Calculated properties

r2SCAN+rVV10 predicts that Nd2Se2S (Pnma) has a bulk elastic modulus of 70 GPa.

r2SCAN meta-GGA gives Li2AgAuGa4O8 (P2/m, #10) a cell volume per atom of 10.4 A^3/atom.

G0W0 from r2SCAN, before the exciton gives BPS4 (P21, #4) a theoretical G0W0 band gap without excitonic effects of 4.08 eV.

r2SCAN meta-GGA predicts that the (2 1 1) WPd12 surface (Im-3, #204) has a surface energy σ of 1.75 J m-2.

r2SCAN meta-GGA gives SrFe7Sc15InS32 (R3m, #160) a calculated density of 3.21 g cm⁻³, a formation energy ΔE_cp relative to the most competing phases of 49 meV atom⁻¹ and a cohesive energy of the solid of 5.11 eV/atom.

r2SCAN+D4 gives TaTe2 (C2/m) a heat of formation of -0.42 eV/atom.

In experiments on Al2O3 (phase not stated), the mean surface energy is 0.905 J/m² (polycrystal). r2SCAN meta-GGA gives the (111) surface of Al2O3 (C2/c) a surface energy σ of 1.34 J m-2.

RPA, on RPBE's structures predicts that the (1 0 0) Ni7Ge3 surface (C2/m, #12) has an adsorption energy of CO in the random phase approximation of -1.03 eV.

r2SCAN+rVV10 predicts that LiTaIrGa (F-43m, #216) has a heat of formation of -0.64 eV/atom.

r2SCAN meta-GGA predicts that Zr8Ga3Ge11AsTe (Amm2, #38) has a calculated density of 7.17 g cm⁻³, a formation energy ΔE_cp relative to the most competing phases of 23 meV atom⁻¹, a cohesive energy of the solid of 4.93 eV/atom and a DOS at the Fermi level of 0.27 per eV per atom.

Experiment gives NbSi2 (P6422) a formation enthalpy of -32.1 kcal/mol (298 K). r2SCAN meta-GGA predicts that C40 NbSi2 (P6422) has a heat of formation of -0.53 eV/atom.

r2SCAN meta-GGA gives La3AlTe6 (P21212, #18) a heat of formation of -1.54 eV/atom.